Li2AgAl [F-43m, No. 216], DFT-r2SCAN optimised crystal structure | DFT-PBEsol | ρ₀λ product (constant mean free path approximation): 8.89 ×10⁻¹⁶ Ω m²
MoIr3 [P63/mmc, No. 194] | LAK (remark: not checked against measurements) | a-axis ρ₀λ figure of merit in the constant-mean-free-path approximation: 9.75 ×10⁻¹⁶ Ω m² | ρλ along the c axis at constant λ: 8.57 ×10⁻¹⁶ Ω m² | ρλ averaged over directions at constant λ: 9.32 ×10⁻¹⁶ Ω m²
MgPt5P [P4/mmm, No. 123], DFT-r2SCAN optimised crystal structure | DFT-r2SCAN | a-axis ρ₀λ figure of merit in the constant-mean-free-path approximation: 15.4 ×10⁻¹⁶ Ω m² | ρλ along the c axis at constant λ: 14.6 ×10⁻¹⁶ Ω m² | resistivity × mean free path (constant MFP, based on direction-averaged conductivity): 15.1 ×10⁻¹⁶ Ω m²
YPd2In [Fm-3m, No. 225], DFT-r2SCAN optimised crystal structure | DFT-PBEsol (remark: the lattice has imaginary phonons at 295 K in one or more functionals) | ρ₀λ product (constant mean free path approximation): 10.5 ×10⁻¹⁶ Ω m²
HfWSi [Pnma, No. 62], at the r2SCAN equilibrium geometry, lattice constants ordered b < a < c | r²SCAN + SOC | a-axis ρ₀λ figure of merit in the constant-mean-free-path approximation: 21.6 ×10⁻¹⁶ Ω m² | ρ₀λ product along b (constant mean free path approximation): 33.6 ×10⁻¹⁶ Ω m² | ρλ along the c axis at constant λ: 26.0 ×10⁻¹⁶ Ω m² | resistivity × mean free path (constant MFP, based on direction-averaged conductivity): 26.2 ×10⁻¹⁶ Ω m²
CaNi2Si2 [I4/mmm, No. 139], DFT-r2SCAN optimised crystal structure | DFT-PBEsol | a-axis ρ₀λ figure of merit in the constant-mean-free-path approximation: 8.73 ×10⁻¹⁶ Ω m² | ρλ along the c axis at constant λ: 11.1 ×10⁻¹⁶ Ω m² | resistivity × mean free path (constant MFP, based on direction-averaged conductivity): 9.39 ×10⁻¹⁶ Ω m²
Ca6Ag16N [Im-3m], r2SCAN structure | DFT-r2SCAN | ρ₀λ product (constant mean free path approximation): 25.7 ×10⁻¹⁶ Ω m²
LaNi5P3 [Cmcm, No. 63], geometry optimized at the r²SCAN level, axis convention a < c < b | DFT-PBEsol | a-axis ρ₀λ figure of merit in the constant-mean-free-path approximation: 14.8 ×10⁻¹⁶ Ω m² | ρ₀λ product along b (constant mean free path approximation): 20.7 ×10⁻¹⁶ Ω m² | ρλ along the c axis at constant λ: 18.7 ×10⁻¹⁶ Ω m² | resistivity × mean free path (constant MFP, based on direction-averaged conductivity): 17.7 ×10⁻¹⁶ Ω m²
α-Pt2Si | r²SCAN + SOC (remark: not checked against measurements) | a-axis ρ₀λ figure of merit in the constant-mean-free-path approximation: 17.8 ×10⁻¹⁶ Ω m² | ρλ along the c axis at constant λ: 6.73 ×10⁻¹⁶ Ω m² | ρλ averaged over directions at constant λ: 11.5 ×10⁻¹⁶ Ω m²
MgAu2Ga [P63/mmc, No. 194], DFT-r2SCAN optimised crystal structure | r²SCAN + SOC | a-axis ρ₀λ figure of merit in the constant-mean-free-path approximation: 11.9 ×10⁻¹⁶ Ω m² | ρλ along the c axis at constant λ: 27.6 ×10⁻¹⁶ Ω m² | resistivity × mean free path (constant MFP, based on direction-averaged conductivity): 14.7 ×10⁻¹⁶ Ω m²
Li2RhAl [F-43m], r2SCAN structure | r²SCAN + SOC | ρ₀λ product (constant mean free path approximation): 9.65 ×10⁻¹⁶ Ω m²
La2Al2I [P63/mmc, No. 194], DFT-r2SCAN optimised crystal structure | r²SCAN + SOC (remark: without dispersion, so weakly bound layers or chains may lie too far apart) | a-axis ρ₀λ figure of merit in the constant-mean-free-path approximation: 21.7 ×10⁻¹⁶ Ω m² | ρλ along the c axis at constant λ: 179 ×10⁻¹⁶ Ω m² | resistivity × mean free path (constant MFP, based on direction-averaged conductivity): 30.7 ×10⁻¹⁶ Ω m²